We ran HSE06 hybrid DFT on the (001) face of Co2Ag2Cu intermetallic [C2/m] (11.0 Å film) and found that its density of states within about 0.2 eV of the Fermi level is 0.254 states/eV per atom, its spin polarisation near the Fermi level is -17.70 % and its largest spin moment on one atom is 2.042 μB.
When Ta2WMo2 [Fmm2] is calculated with optB88-vdW (remark: doubtful: it includes the strain energy of another functional's geometry), the formation energy is -0.09 eV per atom.
When Al substituting for Zn in SrAu3Zn2 [P6/mmm] (1 in 12) is calculated with DFT (PBEsol), the substitution energy is -0.35 eV.
When the (010) surface of InAl4PAs4 [Cm] (8.1 Å film) is calculated with LAK (remark: doubtful: it includes the strain energy of another functional's geometry), the surface energy is 0.82 J/m².
When the (100) face of lanthanum copper phosphide (LaCu2P2) [P4/nmm] (8.4 Å film) is calculated with PET-MAD-S 1.6 (machine-learned potential), the surface energy is 0.84 J/m².
When In2Al3PSb4 [Imm2] is calculated with DFT (PBEsol), the theoretical widest gap near the Fermi level is 0.298 eV and the theoretical gap between filled and empty levels is 0.298 eV.
We ran DFT (PBEsol) on Sb at the Ge position (site 1 of 4) in nickel platinum germanide (Ni6PtGe4) [P3m1] (1 in 12) and found that its density of states within about 0.4 eV of the Fermi level is 0.501 states/eV per atom.
We ran DFT (PBEsol) on the neutral Nb vacancy (next to 4 Nb and 4 W) in Nb2WMo intermetallic [F-43m] (32-atom cell, from the pure elements) and found that its formation energy is 3.63 eV.